Calculated properties

1. Ni2Al3 (space group P-3m1, trigonal), diffusion of interstitial P, at rest P takes a site of Al and pushes that atom out, at the highest saddle for diffusion in three dimensions, P next to 4 Ni and 5 Al, host Al/Ni displaced off the lattice sites: r2SCAN meta-GGA shortest P-Ni interatomic distance 2.28 Å, shortest P-Al interatomic distance 2.49 Å, off-centre distance of phosphorus from the closest ideal aluminum site (vacated) 0.21 Å, distance from P to the nearest Ni vacancy 2.3 Å
2. P substituting for Si at the (111) twin boundary in MnP-type NiSi, 0.88 solute atoms per nm²: r2SCAN meta-GGA nearest-neighbor P-Ni distance (shortest) 2.20 Å, nearest-neighbor P-Si distance (shortest) 2.20 Å, expansion normal to the boundary relative to the clean boundary -0.01 Å